First-principles data

- Cd2Se2SnTe [Imm2]: GGA-PBEsol atomic volume 25.1 Å3/atom
- Al2GaSb3 [Imm2]: r²SCAN a-axis length 4.366 angstrom, b-axis lattice constant 13.09 angstrom, lattice constant c 6.162 angstrom, ρ 4.614 g/cc, mean NN distance 2.665 angstrom
- HfTi3O8 [Cm]: GFN1-xTB (tight binding) effective mass of electrons 2.10 m_0
- CGeO6Si [P2]: SevenNet-0+D3(BJ) (machine-learned potential) atomic volume 12.4 Å3/atom